First-principles data

crystal  case  theory  remark  log10(k1/s⁻¹), forward step, T = 200 °C  log10(k1/s⁻¹), forward step, T = 300 °C  log10(k1/s⁻¹), forward step, T = 400 °C  log10 kb (s⁻¹ per site, unit coverages) at 300 °C
reaction Ru(PhEt)(chd)* → Ru(cyclo[C(CH2CH2)CHCHCHCHCH])(chd)* + H* on Ru(10-15)  PhEt: ethylbenzene, chd: 1,3-cyclohexadiene  harmonic transition-state theory on rev-vdW-DF2  this method missed its lab check on barriers; a bond is so stretched that an adsorbate may be little more than its pieces  8.1  8.9  9.4  8.2
the reaction BH2* → BH* + H* on Mo(110)  -  harmonic transition-state theory on optB88-vdW//rev-vdW-DF2  the same calculation in rev-vdW-DF2 missed its lab check on barriers  9.2  9.9  10.4  10.6